Simulation summary

Task: estimate the r²SCAN result for PbF2 (Fm-3m).
Answer: energy of formation -2.56 eV per atom
Measurements on PbF2 (Fm-3m) find a formation enthalpy of -676.13 kJ/mol, or -2.3359 eV/atom (beta).

Q: What does r²SCAN give for Fe3Co4 (R-3)?
A: The net moment is 2.33 μB per atom.